Simulation summary

Formula & Symmetry & Theory & Result \\
\hline
SnNb(PO4)3 & R3c & r2SCAN shifted to the HSE06 gap & refractive index for 589 nm light polarised normal to the c axis 1.74; index of refraction along c at a wavelength of 589 nm 1.73 \\
LaNiZn3 & Cmcm & r2SCAN & number of electrons in occupied 3d states per Zn atom 10; E$_{F}$-referenced center of mass of the occupied Zn 3d partial DOS -7.42 eV \\
CuMg$_{4}$Sr & Pmma & r2SCAN & hyperbolic window width 0.00 eV; average interband ε₂ between 800 and 2500 nm 38 \\
SmCo3Ga2 & P6/mmm & r2SCAN & E$_{form}$ -0.3 eV atom⁻¹ \\
C$_{28}$H$_{32}$CdN$_{2}$O$_{4}$P$_{2}$S$_{4}$ & P$\bar{1}$ & r2SCAN+rVV10 & number of electrons in occupied 2p states per C atom 2.8; DOS-weighted average of E − E$_{VBM}$ over occupied C 2p states -5.40 eV; number of electrons in occupied 3p states per P atom 1.7; DOS-weighted average of E − E$_{VBM}$ over occupied P 3p states -5.41 eV; number of electrons in occupied 2p states per O atom 4.4; DOS-weighted average of E − E$_{VBM}$ over occupied O 2p states -5.00 eV \\
In$_{3}$Co$_{2}$La$_{9}$ & P$\bar{3}$m1 & r2SCAN & real permittivity ε′ at 633 nm -0.94; imaginary part of the dielectric function at 633 nm 20 \\
GaInS$_{3}$ & Cmc2$_{1}$ & r2SCAN+rVV10 & number of electrons in occupied 3p states per S atom 4.6; DOS-weighted average of E − E$_{VBM}$ over occupied S 3p states -2.09 eV \\
Ga$_{2}$MgBr$_{2}$Cl$_{6}$ & P$\bar{3}$ & r2SCAN+rVV10 shifted to the HSE06 gap & static refractive index n(0) 1.67; ε$_{inf}$ 2.77; index of refraction at 589 nm 1.69; birefringence Δn at long wavelengths 0.051; Δn(589 nm) 0.057; V-number 37 \\
BiIn$_{2}$Zn$_{2}$ & P4/mbm & r2SCAN & ratio of absorption cross-section to particle volume for a small sphere suspended in water at wavelengths of 400 to 700 nm 6.4 μm²/μm³; ratio of absorption cross-section to particle volume for a small sphere suspended in water at wavelengths of 700 to 1350 nm 1.5 μm²/μm³ \\
Ba2B2O5 & P21/c & r2SCAN & hole mass parallel to the c-axis 5.0 mₑ; hole effective mass along the b axis 9.3 mₑ; effective hole mass m$_{h}$ along the reciprocal axis a* 37 mₑ \\
Ga$_{2}$IrRh & Fm$\bar{3}$m & r2SCAN & real permittivity ε′ at 633 nm 3.4; imaginary part of the dielectric function at 633 nm 16 \\
IrLaGe & I4$_{1}$md & r2SCAN & mean Bader atomic volume of lanthanum 21.7 Å³; mean Bader atomic volume of iridium 26.7 Å³; mean Bader atomic volume of germanium 19.7 Å³ \\
C2H9BKN & P21/c & r2SCAN+rVV10 & C$_{46}$ -0.9 GPa \\
rock-salt CdS & Fm-3m & r2SCAN & C$_{11}$ 137 GPa; C$_{12}$ 55.2 GPa; C$_{44}$ 37.3 GPa \\
WMn$_{2}$Si & Fm$\bar{3}$m & r2SCAN & C$_{11}$ 511 GPa; C$_{12}$ 194 GPa; C$_{44}$ 158 GPa \\
Ga$_{3}$Rh$_{2}$Y & Cmcm & r2SCAN & mean Bader atomic volume of yttrium 16.1 Å³; mean Bader atomic volume of rhodium 19.8 Å³; mean Bader atomic volume of gallium 15.7 Å³ \\